[r²SCAN on HSE06 geometries] baddeleyite-type HfO2, magnesium-sulfur pair (Mg_Hf–S_O), charge -1, spin 1/2, on the O site with 3 Hf at a mean 2.08 Å, about C1 symmetry, nucleus: O with 4 Hf at 2.14 to 2.23 Å, 2.9 Å from the atom with the most spin (remark: this charge is never the stable one; in a test radical the isotropic part was over 25% off the all-electron value): ¹⁷O Fermi contact term = -11.9 MHz, ¹⁷O dipolar hyperfine coupling T (A∥ = a_iso + 2T) = -5.33 MHz
[DD-PBE0 on HSE06 geometries] low quartz (SiO2), sulfur-oxygen pair (S_O–O_i), charge +1, spin 1/2, about C1 symmetry, nucleus: O with 2 Si at 1.61 to 1.62 Å, 3.2 Å from the atom with the most spin: ¹⁷O Fermi contact term = -7.43 MHz, ¹⁷O dipolar hyperfine coupling T (A∥ = a_iso + 2T) = -1.85 MHz, ¹⁷O C_Q = -5.44 MHz, atomic spin population (Voronoi partitioning) = 0.014 electrons
[HSE06] α-Al2O3, calcium-yttrium pair (Ca_Al–Y_Al), charge 0, spin 1/2, about C1 symmetry, nucleus: O with 4 Al at 1.85 to 1.99 Å, 2.54 Å from the atom with the most spin: ¹⁷O Fermi contact term = -7.20 MHz, ¹⁷O dipolar hyperfine coupling T (A∥ = a_iso + 2T) = -9.02 MHz, ¹⁷O C_Q = 1.84 MHz, electric field gradient asymmetry parameter = 0.71, atomic spin population (Voronoi partitioning) = 0.049 electrons, PAW-sphere s spin population of the atom = 0.001 electrons
[r²SCAN on HSE06 geometries] ordered Hf0.5Zr0.5O2 (Pc), nitrogen-silicon pair (N_O–Si_Hf), polar orthorhombic phase, Hf and Zr in alternate (001) planes, charge 0, spin 1/2, on the O site with 2 Hf and 1 Zr at a mean 2.11 Å, about C1 symmetry, nucleus: O with 2 Zr at 2.01 to 2.15 Å and 1 Hf at 2.17 Å, 2.91 Å from the atom with the most spin (remark: this charge is never the stable one; in a test radical the isotropic part was over 25% off the all-electron value): ¹⁷O Fermi contact term = -6.81 MHz, ¹⁷O dipolar hyperfine coupling T (A∥ = a_iso + 2T) = -2.94 MHz
[PBEsol on HSE06 geometries] monoclinic ZrO2 (P21/c), tin-for-zirconium substitution, charge -1, spin 1/2, about C1 symmetry, nucleus: O with 2 Zr at 2.01 to 2.12 Å and 1 Sn at 2.07 Å, 2.07 Å from the atom with the most spin (remark: this charge is never the stable one): ¹⁷O Fermi contact term = -55.0 MHz, ¹⁷O dipolar hyperfine coupling T (A∥ = a_iso + 2T) = -8.86 MHz, ¹⁷O C_Q = -2.08 MHz, atomic spin population (Voronoi partitioning) = 0.062 electrons
[HSE06] rutile GeO2, tungsten-for-germanium substitution, charge +1, spin 1/2, about D2h symmetry, nucleus: O with 3 Ge at 1.87 to 1.91 Å, 4.42 Å from the atom with the most spin, mean of 8 alike: ¹⁷O Fermi contact term = -0.99 MHz, ¹⁷O dipolar hyperfine coupling T (A∥ = a_iso + 2T) = -0.40 MHz, ¹⁷O C_Q = 8.03 MHz, electric field gradient asymmetry parameter = 0.07, atomic spin population (Voronoi partitioning) = 0.002 electrons, PAW-sphere p spin population of the atom = 0.001 electrons
[PBEsol on HSE06 geometries] tetragonal SrTiO3 (I4/mcm), vanadium-for-titanium substitution, charge 0, spin 1/2, about C1 symmetry, nucleus: O with 1 V at 1.94 Å, 1 Ti at 1.95 Å and 2 Sr at 2.64 to 2.67 Å, 1.94 Å from the atom with the most spin (remark: some of the distortion may be the host's own): ¹⁷O Fermi contact term = 3.46 MHz, ¹⁷O dipolar hyperfine coupling T (A∥ = a_iso + 2T) = -3.24 MHz, ¹⁷O C_Q = -1.74 MHz, atomic spin population (Voronoi partitioning) = 0.018 electrons
[DD-PBE0 on HSE06 geometries] tetragonal HfSiO4 (I41/amd), aluminum-silicon pair (Al_Si–Si_Hf), charge -2, spin 1/2, about C1 symmetry, nucleus: O with 1 Si at 1.67 Å, 1 Al at 1.75 Å and 1 Hf at 2.22 Å, 1.67 Å from the atom with the most spin: ¹⁷O Fermi contact term = -56.7 MHz, ¹⁷O dipolar hyperfine coupling T (A∥ = a_iso + 2T) = -8.72 MHz, ¹⁷O C_Q = -3.64 MHz, atomic spin population (Voronoi partitioning) = 0.051 electrons